Simulation summary

[an independent-particle absorption spectrum (r2SCAN, shifted to HSE06's gap)] LaTcO5 [#63]: calculated absorption onset relative to the band gap = 0.19 eV, birefringence Δn at 589 nm = 0.209, n(589 nm) = 2.26
[r2SCAN+U] Mn2PtO6 [#162], gap: own, wavelength: 589, thickness: 500: calculated absorption onset relative to the band gap = 0.22 eV, calculated Kane energy at the minimum direct band gap = 0.00 eV, n(589 nm) = 3.63, birefringence Δn at 589 nm = 0.138
[an independent-particle absorption spectrum (r2SCAN, shifted to HSE06's gap)] orthorhombic cadmium metatitanate [#62], gap: HSE06, wavelength: 589, thickness: 500: calculated absorption onset relative to the band gap = 0.21 eV, n(589 nm) = 2.47, birefringence Δn at 589 nm = 0.022
[an independent-particle absorption spectrum (r2SCAN+rVV10, shifted to HSE06's gap)] BaNbF7 [#11], gap: HSE06, wavelength: 589, thickness: 500: calculated absorption onset relative to the band gap = 0.13 eV, n(589 nm) = 1.62, birefringence Δn at 589 nm = 0.015
[an independent-particle absorption spectrum (r2SCAN, shifted to HSE06's gap)] LiMg3HgAuAl2O8 [P2/m]: calculated absorption onset relative to the band gap = 0.04 eV, birefringence Δn at 589 nm = 0.443, n(589 nm) = 2.48
[an independent-particle absorption spectrum (r2SCAN+rVV10, shifted to HSE06's gap)] Ga2SnSe3 [P63mc]: calculated absorption onset relative to the band gap = 0.43 eV, birefringence Δn at 589 nm = 0.100, n(589 nm) = 3.06
[an independent-particle absorption spectrum (r2SCAN+rVV10, shifted to HSE06's gap)] Ag2HgSiSe3S [#8]: calculated absorption onset relative to the band gap = 0.14 eV, birefringence Δn at 589 nm = 0.310, n(589 nm) = 3.10
[an independent-particle absorption spectrum (r2SCAN, shifted to r2SCAN+rVV10's gap)] Rb2TiAs2 [#72], gap: own, wavelength: 589, thickness: 500: calculated absorption onset relative to the band gap = 0.08 eV, n(589 nm) = 2.66, birefringence Δn at 589 nm = 0.764
[an independent-particle absorption spectrum (r2SCAN, shifted to G0W0's gap)] CaDy16HfSe8S19 [#8], gap: G0W0, wavelength: 589, thickness: 500 (remark: 4f levels left out): calculated absorption onset relative to the band gap = 0.93 eV, n(589 nm) = 2.45, birefringence Δn at 589 nm = 0.177
[an independent-particle absorption spectrum (r2SCAN, shifted to G0W0's gap)] LiLuMg18Se16S4 [#156], gap: G0W0, wavelength: 490, thickness: 500: calculated absorption onset relative to the band gap = 2.89 eV, n(490 nm) = 2.38, birefringence Δn at 490 nm = 0.007
[an independent-particle absorption spectrum (r2SCAN, shifted to HSE06's gap)] Na2LaTcO6 [#4]: calculated absorption onset relative to the band gap = 0.11 eV, birefringence Δn at 589 nm = 0.262, n(589 nm) = 2.48
[an independent-particle absorption spectrum (r2SCAN+rVV10, shifted to HSE06's gap)] Dy6H8S5 [#166] (remark: 4f levels left out): calculated absorption onset relative to the band gap = 0.25 eV, birefringence Δn at 589 nm = 0.217, n(589 nm) = 2.82